Calculated properties

NiPdGe (space group P-62m) by DFT (r2SCAN) -> E_form -0.40 eV atom⁻¹
C5H7CdCl2N3O3 (space group P-1) by r²SCAN+rVV10 -> E_form -0.60 eV atom⁻¹
Ga3InAu4Ca2 (space group P-4m2) by DFT (r2SCAN) -> E_form -0.60 eV atom⁻¹
Sr2PdPt4As3 (space group P-4m2) by DFT (r2SCAN) -> E_form -0.76 eV atom⁻¹
Co4ZrB4 (space group P4_2/n) by DFT (r2SCAN) -> E_form -0.45 eV atom⁻¹
Pd2GdCeP2 (space group P-3m1) by DFT (r2SCAN) -> E_form -1.37 eV atom⁻¹
Sc2CO (space group Pmmn) by DFT (r2SCAN) -> E_form -2.12 eV atom⁻¹
CrAgCaCl6 (space group P-31c) by r²SCAN+U -> E_form -1.65 eV atom⁻¹
CaCu5-type SrCu5 (space group P6/mmm) by DFT (r2SCAN) -> E_form -0.05 eV atom⁻¹
BaGe (space group I4_1/amd) by DFT (r2SCAN) -> E_form -0.67 eV atom⁻¹
Bi2IrTi6 (space group P-62m) by DFT (r2SCAN) -> E_form -0.36 eV atom⁻¹
Pt8Fe2V (space group C2/m) by DFT (r2SCAN) -> E_form -0.35 eV atom⁻¹